crystal, space group, functional, bulk modulus [GPa]
rhombohedral Ba2SrPt3Sb3, #155, PET-MAD-S 1.6 (machine-learned potential), 65